1. gas-phase reaction Ga(OEt) → Ga(OH) + C2H4: transition-state theory on r2SCAN-D4//PBE0-D3(BJ) (remark: not checked against measurements) log10 of the first-order rate coefficient at the high-pressure limit, in s⁻¹, at 200 °C -14.6, log10 of the first-order rate coefficient at the high-pressure limit, in s⁻¹, at 300 °C -9.6, log10 of the first-order rate coefficient at the high-pressure limit, in s⁻¹, at 400 °C -6.1
2. amorphous oxide of In and Ga in the atomic ratio 3:1, In atom (bonded to 4 O; to 5 O without the defect; 2.63 Å from the defect) at an O vacancy holding one H (charge +1; as H on metal; the missing O was bonded to 2 In and 1 Ga; nearest metals Ga at 1.8 Å, In at 2.6 Å, In at 2.6 Å, Ga at 2.9 Å and In at 3.6 Å): r²SCAN (remark: such values missed their lab check, which had only other elements; a learned potential made the glass) indium-115 quadrupolar coupling C_Q -338 MHz, quadrupolar asymmetry parameter ηQ 0.70
3. unsupported 6-cation-layer (001) slab cleaved from ferroelectric o-HfO2 (Pca21), polar axis [001], coverage of 3 H2O per 26 Å² on each face, with 1 H⁺ per 26 Å² shifted from the positive face to the negative face: LDA on r2SCAN+rVV10 geometries (remark: not checked against measurements; rough, as the bare film leaves this phase) energy change per cell on H2O uptake, relative to the bare film (negative if favourable) -9.656 eV
4. Rh_5 on θ-TaN(0001) terminated by 1 ML NH at the next N sites, lowest-energy structure found, unreacted with the surface: r2SCAN+rVV10 (remark: this method missed its lab check; the program warned about an electronic state; the slab's magnetism may be an artefact; an idealized termination) Eb/n relative to isolated adatoms (positive = attractive) 1.41 eV, formation energy per atom with respect to bulk metal 2.56 eV, Eb/n relative to isolated gas-phase atoms (positive = bound) 3.23 eV
5. amorphous Al2O3 on amorphous In3GaZn2O8, Ga atom (bonded to 6 O at 1.87 to 2.28 Å; 3.1 Å from the defect's centre; at the interface) at an O vacancy (charge 0; 2.8 Å into the amorphous In3GaZn2O8 from the interface) in a stack: r2SCAN ΔSCF on HSE06 geometries (remark: atoms' shifts narrowly missed their lab check; one small model of the interface; includes a wider rearrangement of the stack; not converged with the cell's size) Ga 2p chemical shift relative to the same atom in the absence of the defect 0.31 eV
6. α-cristobalite SiO2(101) with 4.9 single silanols per nm², surface O atom (bonded to H and Si, and to Hf of the adsorbate; level with the adsorbate-free surface's top heavy atom) beside the adsorbed product of the step Hf-O-H* + Sn(NMe2)4 → Hf-O-Sn(NMe2)3* + HNMe2 (earlier: HfCl4 binds at O-H and loses Cl as HCl, then H2O replaces the grafted group's Cl with OH, releasing HCl (three times)), coverage 0.61 per nm²: r2SCAN+rVV10 (remark: the product may have lower forms) r(O-H) 0.97 angstrom, r(O-Si) 1.67 angstrom, distance from surface O to the bonded Hf atom of the adsorbate 2.38 angstrom
7. YF⁻ + O dissociation channel of electron attachment to an isolated YOF molecule: B2GP-PLYP-D3(BJ)//ωB97X-D3(BJ) (remark: not checked against measurements) minimum energy thermochemically required for the reaction at 0 K 6.04 eV
8. the reaction C2H4* → 2 CH2* on Al/Rh-terminated RhAl(110): rev-vdW-DF2 (remark: not checked against measurements) reaction energy at infinite separation of the adsorbed species 1.31 eV
9. W (space group Im-3m), isolated [110] wire in vacuum, 1.28 nm in diameter,, 36-atom repeat unit: PBEsol on rescaled r2SCAN geometries Fermi-level DOS per atom 0.881 states/(eV atom)
10. amorphous Si3N4 with 4.3 NH2 and 4.3 NH per 100 Å² of surface, reaction [C3H6Cl2Si]H* + RuO4 → [C3H6Cl2Si]ORuO2(OH)* at a full inhibitor layer of trichloro(propyl)silane (bound by Si(nPr)Cl3 + H* → SiC3H7Cl2* + HCl; 2.6 per nm²), A = 1.16 nm², P = 10 Pa: transition-state theory on r2SCAN+rVV10 (remark: not checked against measurements; its edge-sharing tetrahedra may be unusually reactive; one patch of a glass that a learned potential made; the slab has a lower form; with estimated vibrations) Arrhenius activation energy of the reaction from the adsorbed state at 250 °C 1.04 eV, lg(A/s⁻¹) for the forward reaction of the adsorbed reactant, T = 250 °C 12.2, log k (base 10, k in s⁻¹) for the surface reaction from the adsorbed state at 250 °C 2.2, log10(k_rev/s⁻¹) at 250 °C -2.3, log10 of the probability of reaction per gas-surface collision at 250 °C -10.0
11. 4H-SiC (space group P63mc), vacancy of C, on the quasi-cubic site of C, net spin 0 μB at charge +2 and 1 μB at charge +1: DD-r2SCAN (remark: such values missed their lab check) emission FWHM at 0 K for hole capture in charge state +1 0.43 eV
12. P incorporated in place of trivalent Si (bonded to three C) near the interface between SiO2 and basal-plane 4H-SiC, 0.8 Å from the SiO2/4H-SiC(0001) Si-face interface (interface 1), on the 4H-SiC side: HSE06 (remark: one site in one model; this method missed its lab check) ε(+1/0) − E_VBM, 4H-SiC 0.85 eV
13. F⁻ binding to [MnF(H2O)5]⁺ in water (giving [MnF2(H2O)4] + H2O): ωB97M-V/SMD//B3LYP-D4 with 12 explicit outer waters (remark: this method missed its lab check; the method's mean absolute error on like measurements is 1.8 log units) log10 K_assoc at T = 25 °C 0.6, ΔrG° at 25 °C -3.6 kJ/mol
14. aqueous-phase In–O bond scission in the In2O3 cluster model In(OH)2(H2O)-OIn(OH)2(H2O) by CH3COOH, 3 additional explicit water molecules, 1 M etchant, pathway in which the metal first binds the incoming group: ωB97M-V/SMD//B3LYP-D4 (remark: this method missed its lab check; includes the metal's uptake of water; the metal may hold too few waters; forms with a further bridge, which can be much lower, were left out) Gibbs free energy of the reactant complex relative to the separated reactants at 25 °C -58.3 kJ/mol, relative Gibbs energy of TS1 (In-O formation, 25 °C, separated reactants taken as zero) -48.6 kJ/mol, G(intermediate) − G(separated reactants) at 25 °C (bond intact, new non-aqua ligand on the metal) -70.2 kJ/mol, Gibbs energy of the second transition state relative to the separated reactants (In-O forms and In-O breaks, 25 °C) -39.0 kJ/mol, Gibbs energy ΔG of the post-reactive complex relative to the reactants at infinite separation (25 °C) -49.2 kJ/mol
15. CCHCC dissociation into CHC and C2 on the Si-terminated (011) surface of PtSi (lattice axes b < a < c): rev-vdW-DF2 (remark: this method missed its lab check) activation energy from the adsorbed reactant 2.10 eV
16. aqueous half-reaction [MoOF(OH)2(H2O)2] + e⁻ ⇌ [MoF(OH)4(H2O)]⁻: LC-ωPBE-D3(BJ)/SMD//B3LYP-D4 with no outer waters and a literature proton hydration energy (remark: the same calculation in ωB97M-V/SMD missed its lab check; the method's mean absolute error on like measurements is 0.44 V) standard reduction potential vs. SHE -0.71 V
17. Mo monomer on Co(0001) with a quarter of the first-layer atoms replaced by Ti: transition-state theory on RPBE (remark: not checked against measurements; the added element's arrangement is assumed) per-path rate constant for hopping in the lowest-barrier direction at 25 °C 2.2e-08 s⁻¹, per-path rate constant for hopping in the lowest-barrier direction at 100 °C 0.00027 s⁻¹, per-path rate constant for hopping in the lowest-barrier direction at 250 °C 13 s⁻¹, per-path rate constant for hopping in the lowest-barrier direction at 400 °C 4900 s⁻¹
18. bare ruthenium (0001) substrate, band of the umbrella of CH3 bonded to N (mixed with the antisymmetric deformation of CH3 bonded to N; 2 modes per cell) at the reacting site before the step NMe2* + H* → HNMe2 (earlier: HNMe2 dissociates at a bond to H), 1.0 nm² supercell: r2SCAN+rVV10 (remark: such values missed their lab check in r2SCAN+rVV10) harmonic vibrational frequency of the band's lowest mode 1422 cm⁻¹, harmonic wavenumber of the highest mode in the band 1449 cm⁻¹
19. Si, As_Si-Zn_Si complex, charge 0, spin 1/2, about Cs symmetry, nucleus: Si with 4 Si at 2.35 to 2.36 Å, 3.81 Å from the atom with the most spin, mean of 2 alike, the higher in isotropic coupling's size of 2 such: HSE06 (remark: the isotropic part lacks core polarization) smallest-magnitude principal value of the ²⁹Si hyperfine tensor -3.60 MHz, intermediate-magnitude principal value of the ²⁹Si hyperfine tensor -3.71 MHz, largest-magnitude principal value of the ²⁹Si hyperfine tensor -12.0 MHz
20. GaAs (space group F-43m), Be substituting for Ga at the As core of a 30° Shockley partial, Burgers vector 1/6⟨112⟩, line along ⟨110⟩, glide plane (111), core structure: glide set, with its core atoms paired along the line, one defect per 16.0 Å of line: dielectric-dependent r2SCAN hybrid on r2SCAN geometries (remark: the same calculation in r2SCAN missed its lab check in Si; includes the potential of a charged line, which depends on the cell) defect–dislocation interaction energy at defect charge q = -1, with attraction counted as positive 0.25 eV
21. Ni2Al3 (space group P-3m1), H_i: r2SCAN + defect scattering theory (remark: not checked against measurements) Tr(Δρ0)/(3c) (c → 0) 3.36 μΩ cm per at.%, Δρ0,a/c in the dilute limit 2.50 μΩ cm per at.%, c-axis residual resistivity per atomic percent in the dilute limit 5.07 μΩ cm per at.%
22. surface reaction SiH2I_ads → SiHI_ads + H_ads on NiSi(111), Ni/Si termination: RPBE//rev-vdW-DF2 (remark: not checked against measurements) reaction energy at infinite separation of the adsorbed species -0.52 eV
23. ligand exchange [TiO(OH)4]²⁻ + C6H6O2 → [TiO(C6H4O2)(OH)2]²⁻ + 2 H2O in water, ligand, in any protonation state: catecholate: PBE0-D3(BJ)/SMD//B3LYP-D4 with 12 explicit outer waters (remark: not checked against measurements, and ωB97M-V/SMD's mean absolute error on binding constants is 1.8 log units) log10(Keq) at T = 25 °C 10.0
24. isolated neutral H–Ta atom pair, lowest-energy state found, zero impact parameter, as a function of c.m. collision energy: scalar-relativistic Hartree-Fock (remark: not checked against measurements; lacks spin-orbit coupling, which matters here) r_min at 1 eV 1.288 angstrom, r_min at 3 eV 1.190 angstrom, r_min at 10 eV 0.999 angstrom, r_min at 30 eV 0.775 angstrom, r_min at 100 eV 0.544 angstrom
25. ordered Hf0.5Zr0.5O2 (space group Pc), C_O-N_O complex, polar orthorhombic phase, Hf and Zr in alternate (001) planes, charge -1, on the O site with 2 Hf at 2.12 to 2.24 Å and 2 Zr at 2.15 to 2.26 Å and the O site with 2 Zr at 2.04 to 2.16 Å and 1 Hf at 2.13 Å, atom: N with 1 C at 1.52 Å, 2 Hf at 2.07 to 2.88 Å and 2 Zr at 2.18 Å, part of the defect: HSE06 ΔSCF on r2SCAN geometries (remark: such values missed their lab check) N 1s BE shift referenced to the nitrogen-on-oxygen defect with charge -1 1.30 eV
26. N2H4* + Cl* → NH2NH* + HCl* on Rh(111) predosed to 4.0 Cl per nm², 1.01 nm² surface supercell: rev-vdW-DF2 (remark: not checked against measurements; an adsorbed state may be short-lived) reaction energy at infinite separation of the adsorbed species 1.05 eV
27. AlSb, Mo_i, μi = μi(pure element) for every species: HSE06 (remark: a lower state may be missing; a hybrid suits this metal reservoir poorly; not checked against measurements) E_form (EF at midgap) 2.61 eV, most stable charge state with the Fermi level at midgap 0.00 e, charge-state +2 formation energy (EF at the VB maximum) 2.01 eV, charge-state +1 formation energy (EF at the VB maximum) 2.08 eV, charge-state 0 formation energy (EF at the VB maximum) 2.61 eV
28. antipolar orthorhombic (Pbca) HfO2 with Zr on 25% of the cation sites, with the dopants filling adjacent cation planes in turn, normal to the polar phase's a axis, variable-cell relaxation to zero stress, Hf24Zr8O64 supercell: r2SCAN+rVV10 shortest axis of the pseudocubic unit cell 5.001 angstrom, intermediate pseudocubic lattice constant 5.056 angstrom, longest pseudocubic axis 5.230 angstrom
29. InGaZnO4 (amorphous, low density, 5.53 g/cm³), O atom (bonded to 2 In and 1 Zn; 3.04 Å from the defect) at interstitial H (charge -1; as H on metal; nearest metals Zn at 1.7 Å, In at 1.9 Å, Zn at 3.0 Å, Ga at 3.3 Å and Ga at 3.5 Å): HSE06 on r2SCAN geometries (remark: such values missed their lab check; a learned potential made the glass; usually not the lowest form at this charge) C_Q (e²qQ/h) of ¹⁷O 4.03 MHz
30. reaction Ir(MeCp)(cod)* + O* → Ir(cod)* + cyclo[C(CH3)(O)CHCHCHCH]* on Ir(211), cod: 1,5-cyclooctadiene: harmonic transition-state theory on r2SCAN+rVV10//rev-vdW-DF2 (remark: the same calculation in rev-vdW-DF2 missed its lab check on barriers; the saddle is only one stage's, and another may be higher; a much lower path may exist; DFT didn't follow the whole path) log10(kf/s⁻¹) at 200 °C, per site at unit coverages -18.8, log10(kf/s⁻¹) at 300 °C, per site at unit coverages -13.3, log10(kf/s⁻¹) at 400 °C, per site at unit coverages -9.4, log10 of the reverse rate constant in s⁻¹ at 300 °C, per site at unit coverages -19.7
31. Al(CH3)ClI adsorbed on Al-terminated θ-CuAl2(001): rev-vdW-DF2 (remark: this method missed its lab check on binding energies) adsorption free energy in the harmonic approximation at 200 °C and 10 Pa -0.45 eV, adsorption free energy in the harmonic approximation at 300 °C and 10 Pa -0.17 eV, adsorption free energy in the harmonic approximation at 400 °C and 10 Pa 0.10 eV
32. In-Ga-Zn oxide (amorphous, 1:1:2 metal atomic ratio), O atom (neighbours Ga at 1.89 Å (which has 3 O), Zn at 1.98 Å (4 O), Zn at 2.07 Å (4 O), In at 2.27 Å (6 O); 2.43 Å from the defect) at an O vacancy (charge 0; the missing O was bonded to 2 Ga and 1 Zn; nearest metals Ga at 1.4 Å, Ga at 1.4 Å, Zn at 2.1 Å, In at 3.1 Å and Zn at 3.2 Å): r2SCAN ΔSCF (remark: not checked against measurements; a learned potential made the glass) ΔBE(O 1s) relative to the O mean in the defect-free film 0.24 eV